Ca10Bi3Sb3 in P-62m / r2SCAN+rVV10 / ⟨V_Bader⟩(Ca) 17.1 Å^3 / ⟨V_Bader⟩(Bi) 54.1 Å^3 / ⟨V_Bader⟩(Sb) 52.9 Å^3
Sc5Ru4Pd in P4/mmm / r2SCAN / ⟨V_Bader⟩(Sc) 10.2 Å^3 / ⟨V_Bader⟩(Ru) 22.9 Å^3 / ⟨V_Bader⟩(Pd) 23.1 Å^3
Mo₅W₇ in C2/m / r2SCAN / ⟨V_Bader⟩(W) 16.3 Å^3 / ⟨V_Bader⟩(Mo) 15.1 Å^3
Zr₂As₂TeSe in Imm2 / r2SCAN / ⟨V_Bader⟩(Zr) 14.0 Å^3 / ⟨V_Bader⟩(As) 24.0 Å^3 / ⟨V_Bader⟩(Te) 29.0 Å^3 / ⟨V_Bader⟩(Se) 26.2 Å^3